Simulation summary

According to HSE06, Ca on Ga's site next to Cl on O's site in β-Ga2O3 (space group C2/m) (charge +1, spin 1/2, on the O site with 3 Ga at a mean 1.91 Å and the Ga site with 6 O at a mean 2.00 Å, about C1 symmetry, nucleus: Ga with 4 O at 1.81 to 1.91 Å, 1.91 Å from the atom with the most spin) has an e²qQ/h for ⁶⁹Ga of 31.7 MHz, an EFG asymmetry parameter η of 0.40, a spin-up minus spin-down electron count in the atom's Voronoi cell of -0.005 electrons, a spin-up minus spin-down s occupation in the atom's PAW sphere of -0.005 electrons, a PAW-sphere p spin population of the atom of -0.009 electrons and a d-projected spin magnetization within the atom's PAW sphere of 0.006 electrons. At the transition-state theory on HSE06-D3(BJ)//r2SCAN+rVV10 level, the etch step (*Si)(*SiH)2SiH + NF2(g) → (*Si)(*SiH)2Si• + NHF2(g) (NF2• taking H) on Si(110), with one H on each top Si atom (1.25 nm² cell) (remark: this method missed its lab check on barriers; semilocal DFT tends to lower or remove radicals' barriers) shows a log base 10 of the number of barrier crossings per second per open site from the gas at 25 °C and 1 Torr of -4.3, a log base 10 of the number of barrier crossings per second per open site from the gas at 250 °C and 1 Torr of -1.3 and a log base 10 of the number of barrier crossings per second per open site from the gas at 600 °C and 1 Torr of 0.5. At the HSE06 on r2SCAN geometries level, an O atom (bonded to 2 Ga and 1 Zn; 3.64 Å from the defect) at an O vacancy with one H 2.2 Å away (charge -1; as H on metal; the missing O was bonded to 3 Ga; the metals nearest to the vacant site are Ga at 1.6 Å, Ga at 1.6 Å, Ga at 2.5 Å, Ga at 3.2 Å and Ga at 3.3 Å) in a-InGaZnO (In:Ga:Zn = 1:3:2) (remark: such values missed their lab check; a learned potential made the glass; metals trap two of the electrons, and in HSE06 such forms are almost never as stable as charge +1) shows a nuclear quadrupole coupling constant C_Q of ¹⁷O of 5.62 MHz. At the r2SCAN level, an In atom (with a share of the trapped electrons; neighbours O at 2.18, 2.18 and 2.45 Å; nearest metal Zn at 2.77 Å; 3.02 Å from the defect) at interstitial H (charge -1; as a hydroxyl; nearest metals Zn at 2.3 Å, Ga at 2.5 Å, In at 2.7 Å, In at 3.0 Å and Ga at 3.1 Å) in a-InGaZnO (In:Ga:Zn = 2:3:1) (remark: a learned potential made the glass; it may ionize in a larger cell; metals trap two of the electrons, and in HSE06 such forms are almost never as stable as charge +1; includes a lasting rearrangement of the glass) shows an increase in s-electron count within the atomic sphere relative to the same atom without the defect of 0.31.